Calculated properties

monoclinic Ag₂SrBaSbAs in C2/m, #12 was studied in GGA-PBEsol (remark: doubtful: it relaxed to a cell whose proportions differ from the given one's by over 8%), where its mixing enthalpy with respect to P3̄m1 BaSrAg₂Sb₂ and P3̄m1 BaSrAg₂As₂ equals 9.360 meV atom⁻¹.